Sr substituting for Hf paired with an O vacancy at the 180° domain wall on (100) in polar orthorhombic (Pca2₁) Hf0.5Zr0.5O2, tetragonal distortion pattern reversed, polar layers aligned, cation layers alternating along c, charge state 0, defect pair at (0, 0, 0) and (0.25, -0.25, 0.25) in the nonpolar parent cell, 3-fold coordinated O site, wall area 51 Å² per pair | HSE06 on r²SCAN+rVV10 geometries (remark: not checked against measurements; the wall slides freely from some places) | binding energy to the wall (positive if they attract): 1.388 eV
Si0.5Ge0.5(100)-(2×1), with one H on each dimer atom, then modified (H replaced by F: 4.9 per nm²), recoil ejection of SiF2 from the surface, kick along the outward normal to the group SiF2 as a whole, which has 2 Si-Si bonds to the surface and whose Si lies 3.01 Å below the highest atom, 1.22 nm² cell at 0 K, one trajectory after a recoil of 5.502 eV | r²SCAN molecular dynamics | kinetic energy of the SiF2 along the normal (at 13.3 fs): 4.68 eV | kinetic energy of the SiF2 along the normal (at 28.3 fs): 3.05 eV | kinetic energy of the SiF2 along the normal (at 47.8 fs): 1.42 eV | kinetic energy of the SiF2 along the normal (at 89.8 fs): 0.09 eV | kinetic energy of the SiF2 along the normal (at 269.8 fs): 0.06 eV | kinetic energy of the SiF2 along the normal (at 383.8 fs): 0.07 eV
clean (110) face of SnO2 in the tetragonal rutile structure, etch step PF3(g) → F (on 1 Sn) + PF2 (on 1 O and 1 Sn) (PF3 breaking its P-F bond), simulation box with 1.29 nm² in-plane area | transition-state theory on RPBE//r²SCAN+rVV10 (remark: not checked against measurements; sensitive to the slab's thickness) | log10 of the rate of crossing the barrier in s⁻¹ (from the gas at 1 Torr, per free site, 250 °C): -4.0 | log10 of the rate of crossing the barrier in s⁻¹ (from the gas at 1 Torr, per free site, 600 °C): -1.8
(0001)-oriented α-Al2O3 with a bare surface, band of the umbrella of CH3 bonded to N (3 modes per cell) at the reacting site after the step SiMe2(NMe2)2 → SiMe2(NMe2)* + NMe2*, computational cell 1.4 nm² in area | GGA-PBEsol (remark: not checked against measurements; other bonds also changed, which the equation doesn't show; the product may have lower forms) | infrared intensity (per cell, field normal to the surface): 0.8 km/mol